Q: What does DFT (PBEsol) give for the band of the O-H stretch of weakly hydrogen-bonded OH bonded to Si (the higher in wavenumber of 2 such; 2 modes per cell) at the reacting site before the step O-SiMe3* + WF6 → O-WF5* + SiMe3F (earlier: SiMe3(NMe2) binds at O-H and loses NMe2 as HNMe2) on α-cristobalite SiO2(101) with 4.9 single silanols per nm² (1.6 nm² cell) (remark: not checked against measurements; rough, from few k-points)?
A: The in-plane IR intensity per cell (x + y) is 890 km/mol.